DFT results

Q: What does PBEsol give for antipolar Pbca HfO2 co-doped with 6.25% La and 6.25% Y on the cation sublattice and charge-compensated by 3.12% vacancies on the O sublattice (fully relaxed, single Hf28La2Y2O62 SQS) (remark: not checked against measurements)?
A: The ΔE vs. Pca2_1 is -2.9 meV per formula unit.

Task: estimate the r2SCAN on r2SCAN+rVV10 geometries result for a C atom (bonded to 3 C and Pt) of intact adsorbed Pt(MeCp)Me3 on bare a-InGaZnO4 surface (adsorbed at a surface density of 0.86 × 10¹⁴ per cm²) (remark: one small patch, and a learned potential made the glass).
Answer: Q_Bader of C (ground state) -0.14 e, atoms-in-molecules (AIM) charge on C with the core vacancy present and its charge counted -1.21 e and screening electrons gained by the adsorbate with the core hole (Bader count, which overstates charge transfer) 0.13

Q: What does ωB97M-V/SMD//B3LYP-D4 with no outer waters give for [GeF4(OH)(H2O)]− in water (singlet state, octahedral geometry)?
A: The highest occupied MO energy is -11.133 eV, the lowest unoccupied molecular orbital (LUMO) energy (state may be diffuse) is 0.711 eV, the continuum solvation free energy ΔG_solv is -308.0 kJ mol⁻¹ and the dipole moment relative to the centre of mass is 7.96 D.

Task: estimate the rev-vdW-DF2 result for Cl in place of one Si atom 2.1 Å below the Sc-terminated ScSi(010) surface (axes c < a < b) (remark: this method missed its lab check on pure metals; run without spin, though it may be magnetic).
Answer: E_sub (Cl from HCl(g) − ½H2(g), Si to Si(s)) 0.60 eV

Q: What does ωB97M-V//ωB97X-D3(BJ) give for the gas-phase dissociative ionization e⁻ + mmp → CH3OCH2C(CH3)2 + O⁺ + 2 e⁻ (parent molecule: 1-methoxy-2-methyl-2-propoxyl radical) (remark: not checked against measurements; unsure, as CCSD(T) disagrees)?
A: The thermodynamic energy threshold E_thr at 0 K is 17.81 eV.

Q: What does LDA give for polar orthorhombic (Pca21) HfO2 with Sr on 3.12% of the cation sites and compensating vacancies on 1.56% of the O sites (film constrained in plane to the (111) net of the polar phase, biaxially strained by -2%, own lowest-energy orientation, alloy modeled by one Hf31SrO63 SQS) (remark: not checked against measurements)?
A: The calculated band gap E_g (counting any defect levels) is 3.64 eV.

Task: estimate the HSE06 result for the Zr_i defect in monoclinic ZrO2 (charge -1, spin 1/2, about C1 symmetry, nucleus: Zr with 7 O at 2.14 to 2.31 Å and 1 Zr at 2.67 Å, with the most spin) (remark: hardly checked against measurements for such a metal; the orbital term is left out, and may be large; the isotropic part lacks core polarization).
Answer: ⁹¹Zr anisotropic hyperfine coupling constant b (A∥ = a + 2b) -15.1 MHz

Q: What does RPBE give for the fcc Cu(111) / Al2Mo-terminated R-3c Al5Mo(0001) junction (listed from the bottom up, matched at 4:1 surface cells, strained by up to 1.6%, each crystal's close-packed rows turned from the last one's by 28°) (remark: the same calculation in r2SCAN missed its lab check; an idealized interface)?
A: The work of adhesion between lower Cu and upper Al5Mo is 2.32 J m-2.